Calculated properties

r2SCAN meta-GGA gives an O vacancy with added H near the interface of amorphous SiO2 on amorphous InGaZnO4 (model 2) (0.5 Å into the amorphous SiO2 from interface 2) (remark: one site in one model; not checked against measurements) an Eb(H) at constant q = +1 (vs. free H atom, Eb > 0 means bound) of 4.04 eV.

HISS gives the H-decorated O dangling bond at an Hf–O–Hf site near the interface of monolayer WSe₂ capped with amorphous HfO₂ (1.0 Å into the amorphous HfO2 from interface 2) (remark: one site in one model; a lower structure may be missing; not checked against measurements) a binding energy (positive if bound) relative to a free H atom (Fermi level at the VBM of monolayer WSe2) of 4.12 eV, a binding energy (positive if bound) relative to a free H atom (Fermi level at mid-gap of monolayer WSe2) of 3.21 eV and a binding energy (positive if bound) relative to a free H atom (Fermi level at the CBM of monolayer WSe2) of 2.30 eV.

HISS predicts that Ti_Ga + H near the interface of amorphous Al₂O₃ on amorphous InGa₃Zn₂O₈ (2.2 Å into the amorphous InGa3Zn2O8 from interface 1) (remark: one site in one model; not checked against measurements) has an Eb(H) at constant q = +1 (vs. free H atom, Eb > 0 means bound) of 2.72 eV, an E_bind of H (isolated-atom reference, positive = stable against loss of the atom), EF at the amorphous InGa₃Zn₂O₈ VBM of 5.96 eV, a binding energy Eb referenced to an isolated H atom, positive for a bound state, for the Fermi level at the middle of the amorphous InGa₃Zn₂O₈ band gap of 4.05 eV and a dissociation energy for release of a free H atom, EF = E_CBM of a-InGa₃Zn₂O₈ of 2.72 eV.

HISS predicts that Mg_In + H near the interface of amorphous HfO₂ on amorphous In₂O₃ (3.0 Å into the amorphous In2O3 from interface 1) (remark: one site in one model; includes a wider rearrangement of the stack; its depth differs with its charge; not checked against measurements) has an E_bind of H (isolated-atom reference, positive = stable against loss of the atom), EF at the amorphous In₂O₃ VBM of 6.91 eV and a binding energy Eb referenced to an isolated H atom, positive for a bound state, for the Fermi level at the middle of the amorphous In₂O₃ band gap of 5.43 eV.

r2SCAN meta-GGA predicts that O vacancy with added H near the amorphous HfO₂/amorphous In₃GaZn₂O₈ interface (1.2 Å into the amorphous In3GaZn2O8 from interface 1) (remark: one site in one model; the passivant doesn't stay bonded at the defect; not checked against measurements) has an Eb(H) at constant q = +1 (vs. free H atom, Eb > 0 means bound) of 3.52 eV.

HISS gives O vacancy with added H near the amorphous Al₂O₃/amorphous In₃GaZn₂O₈ interface (2.6 Å into the amorphous In3GaZn2O8 from interface 1) (remark: one site in one model; the passivant doesn't stay bonded at the defect; not checked against measurements) an Eb(H) at constant q = +1 (vs. free H atom, Eb > 0 means bound) of 3.22 eV and a dissociation energy for release of a free H atom, EF = E_CBM of a-In₃GaZn₂O₈ of 2.65 eV.

r2SCAN meta-GGA predicts that an As dangling bond (backed by one As, one Ga and one In) with added H near the interface of Al2O3 on As-terminated In0.5Ga0.5As(001) (0.9 Å into the In0.5Ga0.5As from interface 1, the upper As-terminated (001) face of In0.5Ga0.5As against Al2O3) (remark: one site in one model; a lower structure may be missing; not checked against measurements) has a H binding energy Eb (free-atom reference, EF at the In₀.₅Ga₀.₅As VBM, positive = bound) of 2.79 eV, a hydrogen binding energy referenced to the isolated atom (Fermi energy at the center of the In₀.₅Ga₀.₅As bandgap, positive if favorable) of 2.69 eV and an energy released on binding a free H atom with the Fermi level at the bottom of the In₀.₅Ga₀.₅As conduction band of 2.60 eV.

HISS predicts that O vacancy with added H near the amorphous HfO₂/amorphous InGaZn₄O₇ interface (2.7 Å into the amorphous InGaZn4O7 from interface 1) (remark: one site in one model; not checked against measurements) has an Eb(H) at constant q = +1 (vs. free H atom, Eb > 0 means bound) of 3.44 eV.

r2SCAN meta-GGA predicts that O vacancy with added H near the amorphous Al₂O₃/amorphous InGaZnO₄ interface (2.4 Å into the amorphous InGaZnO4 from interface 1) (remark: one site in one model; a nearby site is lower; a lower state of another sort isn't counted; a lower structure may be missing; the passivant doesn't stay bonded at the defect; its depth differs with its charge; not checked against measurements) has an Eb(H) at constant q = +2 (vs. free H atom, Eb > 0 means bound) of 1.28 eV.

r2SCAN meta-GGA predicts that Si_Ga + H near the interface of amorphous HfO₂ on amorphous InGaZnO₄ (2.8 Å into the amorphous InGaZnO4 from interface 1) (remark: one site in one model; includes a wider rearrangement of the stack; not checked against measurements) has an E_bind of H (isolated-atom reference, positive = stable against loss of the atom), EF at the amorphous InGaZnO₄ VBM of 4.52 eV, a binding energy Eb referenced to an isolated H atom, positive for a bound state, for the Fermi level at the middle of the amorphous InGaZnO₄ band gap of 3.77 eV and a dissociation energy for release of a free H atom, EF = E_CBM of a-InGaZnO₄ of 3.01 eV.